| Formula | Symmetry | Case | Functional | Remark | Result |
|---|---|---|---|---|---|
| α-cristobalite SiO2(101) with 2.4 OSiMe3 and 2.4 OH per nm² | - | S atom (bonded to C and Si of the surface) of reacted atomic S (turned into CH3S (with CH3 from the slab, on Si)), coverage 0.61 per nm² | r2SCAN on r2SCAN+rVV10 geometries | one of several forms of this termination; other products may be lower | Bader effective charge of sulfur in the ground state -0.73 e; Bader charge on S in the core-hole state, including the charge of the hole -0.37 e; adsorbate's uptake of Bader electrons in response to core ionisation (overstates the charge transfer) 0.64 |
| 4H-silicon carbide | P6₃mc | sulfur–boron defect pair (S_C–B_C), 4H polytype, charge -1, on the C site with 4 Si at 1.88 to 1.90 Å and the C site with 4 Si at 1.89 Å, atom: S with 4 Si at 2.14 to 2.46 Å, part of the defect | r2SCAN meta-GGA | - | ground-state partial charge on sulfur from Bader analysis -1.55 e |